| Formula | Space group | Case | Theory | Volume [A^3/atom] |
|---|---|---|---|---|
| Pt2PdNiGe4 | Pm | at p = 1.5 GPa | GGA-PBE | 15.9 |